Computed values

| Formula | Space group | System | Functional | Ni magnetic moment in the lowest-energy configuration [μB] |
|---|---|---|---|---|
| NbC | Fm-3m, #225 | vacancy-mediated Ni diffusion, on the Nb sublattice, in a pair with one Nb vacancy | PBEsol on r2SCAN geometries | 0 |